Computed values

hexagonal tantalum disilicide in No. 180, S bound to the Si vacancy; r2SCAN meta-GGA (remark: not checked against measurements); base-10 logarithm of the number of vacancies per host atom needed to bind half of the sulfur atoms at 100 °C: -83.6; base-10 logarithm of the number of vacancies per host atom needed to bind half of the sulfur atoms at 400 °C: -46.3; base-10 logarithm of the number of vacancies per host atom needed to bind half of the sulfur atoms at 800 °C: -29.1
TaN in P-6m2, S trapped at a vacancy of N; RPBE on rescaled r2SCAN geometries (remark: not checked against measurements; the small cell strains the interstitial, raising its energy); base-10 logarithm of the number of vacancies per host atom needed to bind half of the sulfur atoms at 100 °C: -110.3; base-10 logarithm of the number of vacancies per host atom needed to bind half of the sulfur atoms at 400 °C: -60.9; base-10 logarithm of the number of vacancies per host atom needed to bind half of the sulfur atoms at 800 °C: -38.0